The (100) surface of Pb3SSe2 (P21/m) (14.8 Å film) was studied in WC, where its ionization potential (IP) equals 4.77 eV.